Computed values

crystal; case; method; ⁶⁹Ga quadrupole coupling constant [MHz]; spin-up minus spin-down electron count in the atom's Voronoi cell [electrons]
monoclinic Ga2O3; complex formed by a titanium atom occupying a gallium lattice site and hydrogen at an interstitial site, charge +1, spin 1/2, on the Ga site with 6 O at a mean 2.00 Å, about C1 symmetry, nucleus: Ga with 6 O at 1.92 to 2.13 Å, 3.19 Å from the atom with the most spin; r2SCAN on HSE06 geometries; 18.7; 0.005
GaN; complex formed by a calcium atom occupying a gallium lattice site and a lithium atom occupying a gallium lattice site, charge -2, spin 1/2, about Cs symmetry, nucleus: Ga with 4 N at 1.94 to 1.96 Å, 3.35 Å from the atom with the most spin; PBEsol on HSE06 geometries; 4.73; -0.001